1. Ir3MgSc2 in Cmmm, orthorhombic: r²SCAN volume per atom 15.9 Å3/atom
2. EuI8Pb3 in R-3m, rhombohedral: r2SCAN+rVV10 electron mass m* in the basal (ab) plane 0.28 m0, electron mass parallel to the c-axis 16 m0
3. RhSSb in P2_13, cubic, Sb-121 Moessbauer spectrometry: r²SCAN Sb IS vs. InSb -0.39 mm/s, e²qQ for Sb -17.26 mm/s, main component Vzz of the EFG tensor at Sb 39.4 ×10²¹ V/m², EFG asymmetry parameter η at the Sb site 0.00
4. AsSc4Se4 in I4/m, tetragonal: r²SCAN (remark: metallic, and in good metals electrons carry most of the heat) bulk-to-shear modulus ratio 1.45, compressional wave velocity 5.23 km s⁻¹, transverse wave speed cT 3.14 km s⁻¹, mean acoustic wave velocity 3.47 km s⁻¹, Debye temp. 366 K, minimum lattice thermal conductivity κ_min 0.80 W/(m·K)
5. Cu5Y3 in Cmcm, orthorhombic: r²SCAN volume per atom 18.8 Å3/atom
6. As2YZr in R-3m, rhombohedral: r²SCAN unscreened Drude plasma energy 4.65 eV, minimum unscreened ħω_p over polarizations 4.43 eV, first (lowest) plasmon energy 17.30 eV, solar-weighted absorptance of an optically thick sample 56 %, fraction of daylight transmitted by a 10-nm-thick film 41 %, energy width ΔE of the hyperbolic window 0.00 eV
7. Dy4GaS9Sb in Aea2, orthorhombic: r²SCAN mean Bader atomic volume of dysprosium 15.7 Å³, mean Bader atomic volume of gallium 12.0 Å³, mean Bader atomic volume of antimony 21.6 Å³, mean Bader atomic volume of sulfur 25.9 Å³
8. CaLa2ZnN in P4/mmm: r2SCAN+rVV10 Drude plasma energy ħΩ_p 3.62 eV, RMS Fermi velocity 3.96 ×10⁵ m/s, bulk resistivity × electron mean free path 15.5 ×10⁻¹⁶ Ω m², ωp,min 3.49 eV, maximum plasma energy ħω_p 3.86 eV, best-axis ρλ 14.9 ×10⁻¹⁶ Ω m²